DFT results

At the r2SCAN on r2SCAN+rVV10 geometries level, a surface O atom (bonded to 2 Si, and to Hf of the adsorbate; 1.3 Å below the adsorbate-free surface's top heavy atom) beside intact adsorbed HfCl4 on (101)-oriented α-cristobalite SiO2 with a single-silanol surface concentration of 4.9 × 10¹⁴ cm⁻² (θ = 0.61 nm⁻²) shows a ground-state Bader charge of O of -1.61 e and a Bader charge on O in the core-hole state, including the charge of the hole of -0.92 e.